Calculated properties

formula & case & method & remark & gain of s electrons in the atom's sphere (relative to the same atom without the defect) \\
\hline
In-Ga-Zn oxide (amorphous, 3:2:1 metal atomic ratio) & In atom (with a share of the trapped electrons; neighbours O at 2.11, 2.18 and 2.21 Å; nearest metal In at 2.88 Å; 1.95 Å from the defect) at an O vacancy holding one H (charge -1; as H on metal; the missing O was bonded to 3 In; nearest metals In at 1.9 Å, In at 2.0 Å, In at 2.4 Å, In at 3.0 Å and Ga at 3.5 Å) & r2SCAN & a learned potential made the glass; metals trap two of the electrons, and in HSE06 such forms are almost never as stable as charge +1 & 0.15 \\
amorphous In-Zn oxide (In:Zn = 1:5) & Zn atom (with a share of the trapped electrons; neighbours O at 1.97, 1.98 and 2.09 Å; nearest metal Zn at 2.59 Å; 1.48 Å from the defect) at an O vacancy with one H 2.3 Å away (charge -1; as H on metal; the missing O was bonded to 1 In and 4 Zn; the metals nearest to the vacant site are Zn at 1.5 Å, Zn at 1.7 Å, Zn at 2.0 Å, Zn at 2.4 Å and In at 2.4 Å) & r2SCAN & a learned potential made the glass; it may ionize in a larger cell; metals trap two of the electrons, and in HSE06 such forms are almost never as stable as charge +1 & 0.05 \\
InGaZnO$_{4}$ (amorphous, low density, 5.24 g/cm³) & Ga atom (with a share of the trapped electrons; neighbours O at 1.85, 1.93 and 1.98 Å; nearest metal Ga at 2.55 Å; 1.46 Å from the defect) at an O vacancy (charge 0; the missing O was bonded to 2 Ga and 1 Zn; nearest metals Ga at 1.3 Å, Ga at 1.5 Å, Zn at 3.1 Å, Ga at 3.9 Å and In at 3.9 Å) & r2SCAN & a learned potential made the glass & 0.10 \\
amorphous ternary oxide containing indium and zinc in a mole ratio of 1 to 1 & Zn atom (with a share of the trapped electrons; neighbours O at 1.98, 2.01 and 2.03 Å; nearest metal In at 2.61 Å; 2.52 Å from the defect) at interstitial H (charge -1; as a hydroxyl; nearest metals Zn at 2.3 Å, In at 2.5 Å, Zn at 2.5 Å, Zn at 2.7 Å and In at 3.0 Å) & r2SCAN & a learned potential made the glass; it may ionize in a larger cell; metals trap two of the electrons, and in HSE06 such forms are almost never as stable as charge +1; includes a lasting rearrangement of the glass & 0.06 \\
amorphous ternary oxide containing gallium and zinc in a mole ratio of 1 to 5 & Zn atom (with a share of the trapped electrons; neighbours O at 1.96, 1.99 and 2.08 Å; nearest metal Zn at 2.48 Å; 1.87 Å from the defect) at an O vacancy (charge 0; the missing O was bonded to 4 Zn; nearest metals Zn at 1.5 Å, Zn at 1.5 Å, Zn at 1.9 Å, Zn at 2.4 Å and Zn at 3.4 Å) & r2SCAN & a learned potential made the glass & 0.05 \\
In-Ga-Zn oxide (amorphous, 2:3:1 metal atomic ratio) & Ga atom (with a share of the trapped electrons; neighbours O at 1.89, 1.91 and 2.04 Å; nearest metal Zn at 2.62 Å; 1.51 Å from the defect) at an O vacancy (charge 0; the missing O was bonded to 2 Ga and 1 Zn; nearest metals Ga at 1.5 Å, Zn at 1.8 Å, In at 2.5 Å, Ga at 3.0 Å and Zn at 3.2 Å) & r2SCAN & a learned potential made the glass & 0.13 \\
amorphous ternary oxide containing indium and zinc in a mole ratio of 2 to 1 & In atom (with a share of the trapped electrons; neighbours O at 2.11, 2.14, 2.17 and 2.19 Å; nearest metal In at 2.92 Å; 4.39 Å from the defect) at interstitial H (charge -1; as a hydroxyl; nearest metals Zn at 2.5 Å, Zn at 2.6 Å, Zn at 2.6 Å, In at 2.7 Å and In at 2.8 Å) & r2SCAN & a learned potential made the glass; it may ionize in a larger cell; metals trap two of the electrons, and in HSE06 such forms are almost never as stable as charge +1 & 0.08 \\
amorphous ternary oxide containing indium and zinc in a mole ratio of 5 to 1 & In atom (with a share of the trapped electrons; neighbours O at 2.09, 2.19, 2.27 and 2.56 Å; nearest metal In at 3.20 Å; 1.71 Å from the defect) at an O vacancy with one H 3.4 Å away (charge -1; as H on metal; the missing O was bonded to 3 In and 1 Zn; the metals nearest to the vacant site are In at 1.7 Å, In at 2.0 Å, In at 2.4 Å, In at 2.5 Å and Zn at 3.7 Å) & r2SCAN & a learned potential made the glass; the structure isn't a minimum in HSE06; it may ionize in a larger cell; metals trap two of the electrons, and in HSE06 such forms are almost never as stable as charge +1 & 0.17 \\
In-Ga-Zn oxide (amorphous, 1:2:1 metal atomic ratio) & Zn atom (with a share of the trapped electrons; neighbours O at 1.97, 2.11 and 2.15 Å; nearest metal Ga at 2.58 Å; 1.71 Å from the defect) at an O vacancy holding one H (charge -1; as H on metal; the missing O was bonded to 1 In, 1 Ga and 1 Zn; nearest metals Ga at 1.6 Å, Zn at 1.7 Å, In at 2.5 Å, Zn at 3.2 Å and Ga at 3.2 Å) & r2SCAN & a learned potential made the glass; metals trap two of the electrons, and in HSE06 such forms are almost never as stable as charge +1 & 0.06 \\
In-Ga-Zn oxide (amorphous, 4:1:1 metal atomic ratio) & In atom (with a share of the trapped electrons; neighbours O at 2.13, 2.19, 2.21 and 2.24 Å; nearest metal In at 2.87 Å; 4.19 Å from the defect) at interstitial H (charge -1; as a hydroxyl; nearest metals In at 2.5 Å, In at 2.5 Å, Zn at 2.5 Å, In at 2.8 Å and In at 3.0 Å) & r2SCAN & a learned potential made the glass; metals trap two of the electrons, and in HSE06 such forms are almost never as stable as charge +1; includes a lasting rearrangement of the glass & 0.09 \\
amorphous ternary oxide containing gallium and zinc in a mole ratio of 5 to 1 & Ga atom (with a share of the trapped electrons; neighbours O at 1.90, 1.93 and 2.05 Å; nearest metal Ga at 2.49 Å; 1.74 Å from the defect) at an O vacancy (charge 0; the missing O was bonded to 3 Ga; nearest metals Ga at 1.5 Å, Ga at 1.7 Å, Ga at 2.4 Å, Ga at 3.1 Å and Ga at 3.4 Å) & r2SCAN & a learned potential made the glass & 0.16 \\
amorphous In-Ga-Zn oxide (In:Ga:Zn = 5:1:3) & In atom (with a share of the trapped electrons; neighbours O at 2.16, 2.24, 2.28, 2.31 and 2.34 Å; nearest metal In at 3.15 Å; 1.87 Å from the defect) at an O vacancy (charge 0; the missing O was bonded to 4 In; nearest metals In at 1.8 Å, In at 1.9 Å, In at 1.9 Å, In at 3.6 Å and In at 3.7 Å) & r2SCAN & a learned potential made the glass & 0.06 \\
In-Ga-Zn oxide (amorphous, 1:4:1 metal atomic ratio) & Ga atom (with a share of the trapped electrons; neighbours O at 1.90, 1.91 and 1.93 Å; nearest metal In at 2.68 Å; 3.85 Å from the defect) at interstitial H (charge -1; as a hydroxyl; nearest metals Ga at 2.5 Å, In at 2.7 Å, In at 2.8 Å, In at 3.2 Å and Ga at 3.2 Å) & r2SCAN & a learned potential made the glass; metals trap two of the electrons, and in HSE06 such forms are almost never as stable as charge +1 & 0.14 \\
In-Ga-Zn oxide (amorphous, 10:1:1 metal atomic ratio) & In atom (with a share of the trapped electrons; neighbours O at 2.08, 2.15, 2.16 and 2.20 Å; nearest metal In at 2.96 Å; 2.75 Å from the defect) at an O vacancy (charge 0; the missing O was bonded to 3 In; nearest metals In at 2.1 Å, In at 2.2 Å, In at 2.8 Å, In at 3.6 Å and In at 3.6 Å) & r2SCAN & a learned potential made the glass; it may ionize in a larger cell; includes a lasting rearrangement of the glass & 0.07 \\
In-Ga-Zn oxide (amorphous, 3:1:1 metal atomic ratio) & Zn atom (with a share of the trapped electrons; neighbours O at 2.07, 2.14, 2.19 and 2.27 Å; nearest metal Zn at 2.73 Å; 1.46 Å from the defect) at an O vacancy (charge 0; the missing O was bonded to 2 In and 2 Zn; nearest metals Zn at 1.4 Å, Zn at 1.5 Å, In at 2.4 Å, In at 2.6 Å and Zn at 3.6 Å) & r2SCAN & a learned potential made the glass & 0.06 \\
In-Ga-Zn oxide (amorphous, 5:1:6 metal atomic ratio) & In atom (with a share of the trapped electrons; neighbours O at 2.14, 2.21 and 2.25 Å; nearest metal Zn at 2.72 Å; 1.44 Å from the defect) at an O vacancy with one H 2.1 Å away (charge -1; as H on metal; the missing O was bonded to 2 In and 2 Zn; the metals nearest to the vacant site are In at 1.4 Å, Zn at 2.2 Å, Zn at 2.6 Å, Zn at 2.7 Å and In at 2.7 Å) & r2SCAN & a learned potential made the glass; the structure isn't a minimum in HSE06; it may ionize in a larger cell; metals trap two of the electrons, and in HSE06 such forms are almost never as stable as charge +1 & 0.23 \\